DFT results

According to r2SCAN, Zn2SnO4 (P4122) with Ta on 12.5% of the Zn sites (3.1×10²¹ cm⁻³) (periodic array of neutral dopants, site beside 6 O, at the undoped r2SCAN lattice, site symmetry 1, no spin-orbit coupling) (remark: not checked against measurements; its carriers are neither clearly free nor bound) has a theoretical mean energy of the second-lowest minority-spin impurity band in the gap above the valence band edge of 1.91 eV, a theoretical band bottom of the second-lowest minority spin impurity band in the band gap above the valence band maximum of 1.11 eV, a theoretical E_top of the second-lowest minority-spin gap impurity band, referenced to EV of 2.27 eV, a filled fraction of the second-lowest in-gap impurity band (minority spin) of 100 %, a percentage of the second-lowest minority-spin in-gap impurity band on Ta of 6 % and a contribution from atoms neighbouring the Ta impurity to the second-lowest-lying minority-spin defect band in the gap of 40 %.